| compound | system | theory | remark | result |
|---|---|---|---|---|
| gaseous SiH3(hfac) | name: (hexafluoroacetylacetonato)silane | ωB97M-V//ωB97X-D3(BJ) | - | C 2p AO contribution to the ionized MO (vertical ionization) 56 %; O 2p AO contribution to the ionized MO (vertical ionization) 35 %; r.m.s. radius of the orbital that loses an electron on vertical ionisation 1.7 Å |
| Ru(EtCp)2 adsorbed on bare Ru(0001) | coverage 0.99 per nm², intact | r²SCAN+rVV10 | at best metastable, as a reacted form is lower in r2SCAN+rVV10 | surface deformation energy 0.08 eV; energy cost of distorting the adsorbate from its free geometry to its adsorbed geometry 0.58 eV; adsorbate-surface interaction energy relative to the deformed fragments -2.32 eV; Ec^nl contribution to E_ads -1.06 eV |
| AlN(0001) with 0.75 ML NH₂ + 0.25 ML NH₃ on the surface Al atoms | tetrakis(tert-butoxo)hafnium adsorbed, 1.00 nm² surface unit cell | transition-state theory on HSE06-D3(BJ)//r²SCAN+rVV10 | not checked against measurements; crowded by its periodic images; the polar slab has an unscreened field | Arrhenius E_des for intact molecular desorption at 250 °C 1.07 eV; decadic logarithm of the molecular desorption rate constant in s⁻¹ at 150 °C 6.6; decadic logarithm of the molecular desorption rate constant in s⁻¹ at 250 °C 9.1; decadic logarithm of the molecular desorption rate constant in s⁻¹ at 350 °C 10.7; decadic logarithm of the molecular desorption rate constant in s⁻¹ at 450 °C 11.9 |
| Ni adatom on a free-standing 1T-HfS₂ monolayer containing a single top-layer S vacancy | - | r²SCAN+rVV10 | this method missed its lab check | depth of the deepest binding site below the free-atom energy (positive if bound) 4.61 eV; transition-state energy relative to the isolated atom, for passage through the sheet -2.98 eV; energy of the Ni atom at its global minimum site, bulk Ni as reference 0.23 eV; transition-state energy for passing through the sheet, relative to bulk Ni 1.86 eV; energy of the most strongly bound site measured from the adatom state on the pristine sheet -0.39 eV; transition-state energy for passing through the sheet, relative to an adatom on the pristine sheet 1.24 eV |